First-principles data

Compound; Space group; Functional; Bandgap difference (lowest direct − fundamental, DD-r2SCANH) [eV]
CsNa₂CuO₂; No. 139; DD-r2SCANH with spin-orbit coupling; 0.30
Cs₂SnICl₃; No. 8; DD-r2SCANH with spin-orbit coupling; 0.03
Cs2BeSiS4; C2; DD-r2SCANH with spin-orbit coupling; 0.23
SrGeI4; P21/m; DD-r2SCANH with spin-orbit coupling; 0.16
CsGeI3; R3m; DD-r2SCANH with spin-orbit coupling; 0.00
Cd(OH)Br; No. 14; DD-r2SCANH with spin-orbit coupling; 0.03
KBa2NbS4F2; P-1; DD-r2SCANH with spin-orbit coupling; 0.23
Ca₂ZrTiO₆; No. 146; DD-r2SCANH with spin-orbit coupling; 0.07
BaNb₂O₆; No. 160; DD-r2SCANH with spin-orbit coupling; 0.05
SrSbO₂Cl; No. 63; DD-r2SCANH with spin-orbit coupling; 0.08
LuScS₃; No. 161; DD-r2SCANH with spin-orbit coupling; 0.18
TiPN3; Cc; DD-r2SCANH; 0.19
Cr₃Mn₂ZnSi₉; No. 5; DD-r2SCANH with spin-orbit coupling; 0.24
Cs₂ZrF₆; No. 164; DD-r2SCANH with spin-orbit coupling; 0.00
Li₂CaGeO₄; No. 121; DD-r2SCANH with spin-orbit coupling; 0.02
Li₃VO₄; No. 31; DD-r2SCANH; 0.07
Cs₂CdF₄; No. 139; DD-r2SCANH with spin-orbit coupling; 0.87
Li₂TiH₆; No. 189; DD-r2SCANH; 0.31
InAlTe₃; No. 9; DD-r2SCANH with spin-orbit coupling; 0.12
CdAl₂Te₄; No. 121; DD-r2SCANH with spin-orbit coupling; 0.00
LiLu₂O₂N; No. 164; DD-r2SCANH with spin-orbit coupling; 0.68
RbAgF₆; No. 148; DD-r2SCANH with spin-orbit coupling; 0.00
ZnSc₂S₄ thiospinel; -; DD-r2SCANH with spin-orbit coupling; 0.00
CsReO4; Pnma; DD-r2SCANH with spin-orbit coupling; 0.02
MgGa₂Ge₂O₈; No. 64; DD-r2SCANH with spin-orbit coupling; 0.04
Ca₄MgSi₂N₆; No. 70; DD-r2SCANH; 0.39
BaMgH₂F₂; No. 36; DD-r2SCANH with spin-orbit coupling; 0.04
RbSbF6; R-3; DD-r2SCANH with spin-orbit coupling; 0.04
ordered Ge₀.₅Si₀.₅; No. 186; DD-r2SCANH with spin-orbit coupling; 0.24
CaGa₂GeO₆; No. 14; DD-r2SCANH with spin-orbit coupling; 0.00
SbSBr; Pnma; DD-r2SCANH with spin-orbit coupling; 0.13
CsKCl₂F₂; No. 107; DD-r2SCANH with spin-orbit coupling; 0.00